Within rev-vdW-DF2//r2SCAN+rVV10, the reaction O-[C3H9Si]* + ZrCp(NMe2)3 → O-Zr(C5H5)(NMe2)2* + [C3H9Si]NMe2 (ZrCp(NMe2)3 = (cyclopentadienyl)tris(dimethylamido)zirconium) at a full inhibitor layer of (dimethylamino)trimethylsilane (bound by SiMe3(NMe2) + H* → SiC3H9* + C2H7N; 2.5 per nm²), less one molecule per cell, on amorphous HfO2 surface with an OH density of 6.7 nm⁻² (surface cell area 1.19 nm²) (remark: not checked against measurements; one patch of a glass that a learned potential made) is found to have a reaction energy with the products still adsorbed, referenced to the separated reactants of -1.24 eV and a net reaction energy with reactants and products at infinite separation of -0.60 eV. The reaction O-H* + Ru(cymene)(chd) → O-Ru(chd)(cymene·H)* (Ru(cymene)(chd) = (1,3-cyclohexadiene)(p-cymene)ruthenium) on O-terminated TiN(111) with 1 ML O on the sites of the next N layer and H on 1/3 of the O atoms (lateral cell area 0.93 nm², under 10 Pa of gas) was studied in transition-state theory on optB88-vdW//r2SCAN+rVV10 (remark: r2SCAN+rVV10 missed its lab check on sticking probabilities; crowded by its periodic images; from a constrained structure, not a true saddle; the product can fall back, so it assumes a further step that takes 1 s; with estimated vibrations), where its log10 of the net turnover frequency in s⁻¹ at 150 °C, neglecting competing reactions equals -13.2, its log10 of the net turnover frequency in s⁻¹ at 250 °C, neglecting competing reactions equals -11.5, its log10 of the net turnover frequency in s⁻¹ at 350 °C, neglecting competing reactions equals -12.0 and its log10 of the net turnover frequency in s⁻¹ at 450 °C, neglecting competing reactions equals -12.4. The reaction Mo(NtBu)2(NMe2)2 → C12H29MoN4* + H* (by C-H scission; Mo(NtBu)2(NMe2)2 = bis(tert-butylimido)bis(dimethylamido)molybdenum) on clean (0001) surface of cobalt (surface cell area 1.47 nm²) was studied in optB88-vdW//r2SCAN+rVV10 (remark: r2SCAN+rVV10 missed its lab check on barriers), where its transition-state energy relative to the adsorbed state equals 0.65 eV and its transition-state level, with the zero of energy at the separated reactants equals -1.69 eV. The reaction [C7H5O2]* + Hf(NMe2)4 → NMe2* + [C7H5O2]Hf(NMe2)3 (Hf(NMe2)4 = tetrakis(dimethylamido)hafnium) at a full inhibitor layer of benzoic acid (bound by PhCOOH + NH2* → C7H5O2* + NH3; 4.3 per nm²), less one molecule per cell, on amorphous Si3N4, surface groups: 4.3 NH2/nm² + 4.3 NH/nm² (lateral cell area 1.16 nm², under 10 Pa of gas) was studied in transition-state theory on ωB97M-V//r2SCAN+rVV10 (remark: not checked against measurements; from a constrained structure, not a true saddle; its edge-sharing tetrahedra may be unusually reactive; one patch of a glass that a learned potential made; the final products' energy is unknown; the slab has a lower form; with estimated vibrations), where its log10 of the net turnover frequency in s⁻¹ at 150 °C, neglecting competing reactions equals -45.2, its log10 of the net turnover frequency in s⁻¹ at 250 °C, neglecting competing reactions equals -37.9 and its log10 of the net turnover frequency in s⁻¹ at 350 °C, neglecting competing reactions equals -32.9. Tetrakis(dimethylamido)hafnium adsorbed on a full inhibitor layer of 1-octanethiol (bound by OctSH → C8H17S* + ½ H2; 6.1 per nm²) on bare W(110) (1.48 nm² cell) was studied in transition-state theory on optB88-vdW//r2SCAN+rVV10 (remark: not checked against measurements; with estimated vibrations), where its log10 of the molecular desorption rate constant in s⁻¹ at 150 °C equals 12.1. Within transition-state theory on optB88-vdW//r2SCAN+rVV10, bis(ethylcyclopentadienyl)ruthenium adsorbed on a full inhibitor layer of (dimethylamino)trimethylsilane (bound by SiMe3(NMe2) → SiC3H9* + C2H6N*; 1.1 per nm²), less one molecule per cell, on (2×2)-O/Ru(0001) with 1/4 ML of O at hcp sites (surface cell area 1.76 nm²) (remark: not checked against measurements; with estimated vibrations) is found to have an activation energy for molecular desorption from the Arrhenius equation at 250 °C of 1.53 eV, a log10 of the molecular desorption rate constant in s⁻¹ at 150 °C of -1.0, a log10 of the molecular desorption rate constant in s⁻¹ at 250 °C of 2.5 and a log10 of the molecular desorption rate constant in s⁻¹ at 350 °C of 4.9. Within transition-state theory on HSE06-D3(BJ)//r2SCAN+rVV10, the reaction Ru(C5H5)(CO)2* + H2 → RuH(CO)2* + CpH on amorphous TiO2 with 4.1 OH per nm² after RuCpEt(CO)2 chemisorption by O-H* + RuCpEt(CO)2 → O-Ru(C5H5)(CO)2* + C2H6 (lateral cell area 1.46 nm², under 10 Pa of gas) (remark: not checked against measurements; its electronic state is in doubt; one patch of a glass that a learned potential made; with estimated vibrations) is found to have a log10 of the net turnover frequency in s⁻¹ at 150 °C, neglecting competing reactions of -23.2, a log10 of the net turnover frequency in s⁻¹ at 250 °C, neglecting competing reactions of -18.1, a log10 of the net turnover frequency in s⁻¹ at 350 °C, neglecting competing reactions of -14.6 and a log10 of the net turnover frequency in s⁻¹ at 450 °C, neglecting competing reactions of -12.1. Within optB88-vdW//r2SCAN+rVV10, the reaction Ru(PhEt)* + H2 → RuH(PhEt·H)* on AlN(0001), with NH2 on three in four of the top Al atoms and NH3 on the rest, carrying the product of Ru(PhEt)(Et-chd) → Ru(PhEt)* + Et-chd (surface cell area 1.00 nm²) (remark: not checked against measurements; a structure isn't fully relaxed; the path runs on past a lower product; the polar slab has an unscreened field; the precursor's own reaction is doubtful) is found to have a reaction energy with the products still adsorbed, referenced to the separated reactants of -0.30 eV. Mo(C6H6)2 adsorbed on amorphous MoO3 surface bearing 4.1 OH groups per square nanometer, a model of the native oxide on Mo metal (lateral cell area 1.46 nm², under 10 Pa of gas) was studied in transition-state theory on r2SCAN+rVV10 (remark: not checked against measurements; a structure isn't fully relaxed; one patch of a glass that a learned potential made), where its log10 of the equilibrium site occupancy (fraction of sites) by the intact molecule at 250 °C, neglecting reactions equals 0.0. Within optB88-vdW//r2SCAN+rVV10, H2O adsorbed on a full inhibitor layer of 1-hexyne (bound by BuCCH → C6H9* + ½ H2; 6.1 per nm²) on clean (111) surface of copper (surface cell area 1.48 nm²) (remark: r2SCAN+rVV10 missed its lab check on layers' densities and losses; includes a rearrangement of the surface) is found to have an E_ads of the molecule (negative = bound) of -0.11 eV. Within optB88-vdW//r2SCAN+rVV10, the reaction Ru(EtCp)(C7H8)* + H2 → RuH(C7H8)* + EtCpH on wurtzite CoO(0001) with 5.7 bridging OH per nm² (a model of cobalt's native oxide), carrying the product of Ru(EtCp)2 → C14H17Ru* + H* (by C-H scission, and then H2O leaves to the gas, taking the surface's OH with it) (surface cell area 1.40 nm²) (remark: not checked against measurements; the precursor's own reaction is doubtful; this method nearly closes the oxide's gap) is found to have a reaction energy with the products still adsorbed, referenced to the separated reactants of 0.98 eV and a reaction energy between isolated reactants and isolated products, surface annealed of 1.21 eV. The reaction Ru(acac)(CO)2* + H2 → RuH(CO)2* + Hacac on amorphous Ta2O5 with 4.7 OH per nm², carrying the product of O-H* + Ru(acac)2(CO)2 → O-Ru(acac)(CO)2* + Hacac (lateral cell area 1.27 nm², under 10 Pa of gas) was studied in transition-state theory on optB88-vdW//r2SCAN+rVV10 (remark: not checked against measurements; a lower path may exist; one patch of a glass that a learned potential made; the precursor's own reaction is doubtful; the reference surface relaxed to a lower form; the slab has a lower form), where its Arrhenius activation energy of the surface reaction starting from the adsorbed state at 250 °C equals 1.71 eV, its decadic logarithm of the rate coefficient in s⁻¹ for reaction out of the adsorbed state at 250 °C equals -5.8, its log10 of the rate constant of the reverse reaction in s⁻¹ at 250 °C equals 2.4 and its log10 of the reactive sticking coefficient at 250 °C equals -18.0. Tricarbonyl(1,3-cyclohexadiene)ruthenium adsorbed on bare cubic TaN(100), distorted (surface cell area 1.54 nm²) was studied in transition-state theory on optB88-vdW//r2SCAN+rVV10 (remark: not checked against measurements; a structure isn't fully relaxed; its electronic state is in doubt; the ideal slab's distortion is peculiar to this cell), where its activation energy for molecular desorption from the Arrhenius equation at 250 °C equals 2.89 eV, its log10 of the molecular desorption rate constant in s⁻¹ at 150 °C equals -12.5, its log10 of the molecular desorption rate constant in s⁻¹ at 250 °C equals -5.9, its log10 of the molecular desorption rate constant in s⁻¹ at 350 °C equals -1.4 and its log10 of the molecular desorption rate constant in s⁻¹ at 450 °C equals 1.7. Within transition-state theory on HSE06-D3(BJ)//r2SCAN+rVV10, the reaction O-H* + Ru(tmm)(CO)3 → O-Ru(CO)3(tmm·H)* (Ru(tmm)(CO)3 = tricarbonyl(trimethylenemethane)ruthenium) at a full inhibitor layer of benzoic acid (bound by PhCOOH + OH* → C7H5O2* + H2O; 3.4 per nm²), less one molecule per cell, on amorphous SiO2 surface with an OH density of 4.1 nm⁻² (lateral cell area 1.45 nm², under 10 Pa of gas) (remark: not checked against measurements; one patch of a glass that a learned potential made; the slab has a lower form; with estimated vibrations) is found to have a decadic logarithm of the rate coefficient in s⁻¹ for reaction out of the adsorbed state at 250 °C of -7.8. Within r2SCAN+rVV10, MoO2Cl2 adsorbed on a full inhibitor layer of aniline (bound by aniline → C6H6N* + ½ H2; 3.9 per nm²) on Mo(110) with a (2×1) overlayer of 0.5 ML O in threefold hollow sites (surface cell area 1.82 nm²) is found to have a shortest O–H distance between the molecule and an inhibitor (O in the molecule, H in the inhibitor) of 2.40 angstrom, a Δz of the precursor's Mo from the undisturbed layer's top heavy atom, positive above it of 1.3 angstrom and a net Bader charge of the adsorbed molecule of -0.24 e. MoCl5 adsorbed on a full inhibitor layer of (dimethylamino)trimethylsilane (bound by SiMe3(NMe2) + H* → SiC3H9* + C2H7N; 2.8 per nm²), less one molecule per cell, on hydroxyl-covered wurtzite ZnO(0001) (bridging OH coverage 5.6 nm⁻²) (surface cell area 1.44 nm²) was studied in r2SCAN+rVV10 (remark: not checked against measurements; includes a rearrangement of the surface; the polar slab has an unscreened field), where its E_ads of the molecule (negative = bound) equals -4.09 eV. Within transition-state theory on optB88-vdW//r2SCAN+rVV10, tetrakis(dimethylamido)hafnium adsorbed on hydroxylated rutile SnO2(110), with 4.7 terminal OH and 4.7 bridging OH per nm² (lateral cell area 1.29 nm², under 10 Pa of gas) (remark: not checked against measurements; a lower, reacted state exists; an electron probably moves on adsorption; sensitive to the slab's thickness) is found to have a log10 of the equilibrium site occupancy (fraction of sites) by the intact molecule at 250 °C, neglecting reactions of -1.7.